Simulation summary

1. RbKAs2F12 in P-1, ε_biax = -1.6% in the (001) plane: vdW-DF-cx calculated minimum direct band gap 5.246 eV
2. K3Sb in P6_3/mmc: LDA (remark: doubtful: it includes the strain energy of another functional's geometry) E_form -0.45 eV per atom; vs measured: formation enthalpy -45 kcal/mol (Na3Bi type, 298 K)
3. MoVC2 in Pmma, (010) plane strained biaxially by +1.5%, remaining dimensions unchanged: PET-MAD-S 1.6 (machine-learned potential) E_strained − E_unstrained 9.906 meV/atom, average of the two in-plane principal stresses (tension taken as positive) 10.38 GPa
4. Cs2FeCl4 in I4/mmm: PBEsol total density of states (TDOS) at EF 0.933 states/eV per atom, near-EF spin polarization -100 %, maximum local spin moment 3.414 μB